{"compound": "Ga3AgAs2S2", "space_group": "P-4m2, no. 115", "system": "lattice fixed to that of AgGa3As2Se2", "method": "MS2", "calculated smallest direct gap [eV]": 0.345}
{"compound": "Co2YP2", "space_group": "Fmmm, no. 69", "method": "PBEsol+DMFT", "largest lasting moment of a d shell in the paramagnet [μB]": 0.364, "largest instantaneous moment of a d shell [μB]": 1.382, "mass enhancement of the quasiparticles": 1.672}
{"compound": "CSbO3", "space_group": "R-3m, no. 166", "method": "HSE06+D3", "density [g/cm³]": 4.582, "mean distance to the nearest neighbour [Å]": 1.516, "lattice constant a [Å]": 4.929, "lattice constant c [Å]": 18.78, "mean distance from the Sb site to its 6 nearest neighbours [Å]": 2.469}
{"compound": "Ta2TiZrSi2", "space_group": "P4mm, no. 99", "method": "DFT-HSE06", "volume [Å³ per atom]": 17.3}
{"compound": "Ti2TaCd", "space_group": "Fm-3m", "method": "LAK", "volume [Å³ per atom]": 18.6}
{"compound": "AlGa2PSb2", "space_group": "P3m1, no. 156", "system": "-0.75% uniaxial strain parallel to [1-100]", "method": "DFT (LDA)", "calculated band gap [eV]": 0.00}
{"compound": "Hg4SSeTe2", "space_group": "P-42m, no. 111", "method": "DFT-HSE06", "calculated band gap [eV]": 0.00}
{"compound": "TiLaSiGe2", "space_group": "I-4m2, no. 119", "system": "lattice fixed to that of LaTiAlGe2", "method": "DFT-r2SCAN", "resistivity times mean free path, ρλ (along c) [10⁻¹⁶ Ω m²]": 12.51}
{"compound": "CdCuTeF", "space_group": "P4/nmm", "method": "DFT-r2SCAN", "formation energy [eV per atom]": -0.94}
{"compound": "SnBe2GeP4", "space_group": "I-4, no. 82", "method": "DFT-PBEsol", "hole mass (harmonic mean over directions) [m_e]": 0.239, "shear modulus (Hill average) [GPa]": 57.15, "Young's modulus (Hill average) [GPa]": 139.6, "elastic constant C11 [GPa]": 138.9, "elastic constant C12 [GPa]": 56.26}
{"compound": "Y2ScAlO6", "space_group": "R-3", "method": "DFT-PBEsol", "static dielectric constant": 26.0}
{"compound": "Ga2Ti6C", "space_group": "P4/mmm, no. 123", "system": "-2% uniaxial strain parallel to [001]", "method": "DFT-PBEsol", "density of states within about 0.2 eV of the Fermi level [states/eV per atom]": 1.044, "energy relative to the unstrained cell [meV/atom]": 2.766, "uniaxial stress, positive in tension [GPa]": -3.016}
{"compound": "BiIn2SbS6", "space_group": "Pmn21, no. 31", "method": "AM05", "mean electron effective mass [electron masses]": 0.44}
{"compound": "TlNaTe2", "space_group": "P-6m2, no. 187", "method": "DFT-r2SCAN", "formation energy [eV per atom]": -0.55}
{"compound": "InAl3S6", "space_group": "Cm, no. 8", "system": "biaxially strained by +3% in the (001) plane", "method": "DFT-HSE06", "calculated smallest direct gap [eV]": 3.648}
{"compound": "Cd2Nb", "space_group": "P6/mmm, no. 191", "method": "MACE-MPA-0 (machine-learned potential)", "formation energy [eV per atom]": 0.28}
{"compound": "Ag2LaMg", "space_group": "R-3m, no. 166", "method": "DFT-HSE06", "elastic constant C13 [GPa]": 40.99, "elastic constant C33 [GPa]": 57.43, "elastic constant C44 [GPa]": 23.64, "Poisson's ratio (Hill average)": 0.325, "longitudinal speed of sound in a polycrystal [km/s]": 3.516, "transverse speed of sound in a polycrystal [km/s]": 1.789}
{"compound": "In4NP2As", "space_group": "P-4m2, no. 115", "method": "DFT-r2SCAN", "lowest optical phonon at the zone centre (negative if imaginary) [cm⁻¹]": 49.23, "mean lattice thermal conductivity at 300 K [W/(m K)]": 19.32, "lattice thermal conductivity across the c axis at 300 K [W/(m K)]": 20.94, "lattice thermal conductivity along the c axis at 300 K [W/(m K)]": 16.07, "mean lattice thermal conductivity at 300 K with a single isotope of each element [W/(m K)]": 19.35}
{"compound": "Mn3BeSe4", "space_group": "Cm, no. 8", "method": "DFT-PBEsol", "density [g/cm³]": 4.789, "mean distance to the nearest neighbour [Å]": 2.358, "lattice constant a [Å]": 6.526, "lattice constant b [Å]": 3.884, "lattice constant c [Å]": 13.40, "β of the conventional cell [°]": 90.15}
{"compound": "Ga3Sr3Ge2SbO14", "space_group": "P321, no. 150", "system": "biaxially strained by +1.5% in the (0001) plane", "method": "DFT-r2SCAN", "static dielectric constant": 13.0}
{"compound": "Ba2MgF6", "space_group": "I4/mmm", "system": "+0.75% biaxial strain in the (001) plane", "method": "DFT-PBEsol", "static dielectric constant": 17.4}
{"compound": "zinc zirconate (ZnZrO3)", "space_group": "Pnma, no. 62", "method": "optB88-vdW", "calculated band gap [eV]": 3.28}
{"compound": "TiNbHfN3", "space_group": "P312, no. 149", "method": "HISS", "calculated band gap [eV]": 0.00}
{"compound": "ZnNb2Cl6", "space_group": "C2/m, no. 12", "method": "HSE06+D3(BJ)", "remark": "without LO-TO splitting", "highest zone-center phonon frequency [cm⁻¹]": 364}